Q: What does DD-r2SCANH with spin-orbit coupling give for Cd5ZnO6 (C2/m, No. 12)?
A: The energy by which the lowest direct gap exceeds the band gap with the DD-r2SCANH functional is 0.03 eV.

Task: estimate the DD-r2SCANH with spin-orbit coupling result for Li2MgBr4 (Cmmm).
Answer: energy by which the lowest direct gap exceeds the band gap with the DD-r2SCANH functional 0.00 eV

Task: estimate the DD-r2SCANH with spin-orbit coupling result for Sr3Al(BO3)3 (R-3).
Answer: energy by which the lowest direct gap exceeds the band gap with the DD-r2SCANH functional 0.12 eV

Task: estimate the DD-r2SCANH with spin-orbit coupling result for Tl3TaS4 (I-43m, No. 217).
Answer: energy by which the lowest direct gap exceeds the band gap with the DD-r2SCANH functional 0.19 eV

Task: estimate the DD-r2SCANH with spin-orbit coupling result for Cu2HgSiSeS3 (Cm).
Answer: energy by which the lowest direct gap exceeds the band gap with the DD-r2SCANH functional 0.00 eV

Task: estimate the DD-r2SCANH result for Si12C11 (C222).
Answer: energy by which the lowest direct gap exceeds the band gap with the DD-r2SCANH functional 0.77 eV

Task: estimate the DD-r2SCANH with spin-orbit coupling result for LiCa3AlAs2Se2 (P2/m, No. 10).
Answer: energy by which the lowest direct gap exceeds the band gap with the DD-r2SCANH functional 0.00 eV

Task: estimate the DD-r2SCANH with spin-orbit coupling result for LuCuZnSe3 (R3m, No. 160).
Answer: energy by which the lowest direct gap exceeds the band gap with the DD-r2SCANH functional 0.36 eV